Calculated properties

Compound	Functional	Remark	Result
Sn0.47In0.29Ga0.24O1.735 glass	r2SCAN+rVV10	a learned potential made the glass	mass per unit volume 6.479 g/cm^3; Young's modulus E 125 GPa; mean number of nearest neighbours around a cation 5.55; mean nearest-neighbour bond distance 2.062 Å; formation energy per atom -1.82 eV per atom
SiOxNy glass (N/(N+O) = 0.11)	HSE06 hybrid DFT	a learned potential made the glass	calculated bandgap energy with band tails included 4.93 eV
Zn0.73Sn0.22In0.05O1.245 glass	r2SCAN with HSE06's shift	a learned potential made the glass	refractive index at 633 nm 2.076
Zn0.8Ga0.14In0.06O1.1 glass	r2SCAN meta-GGA	a learned potential made the glass	ε(0) 12.5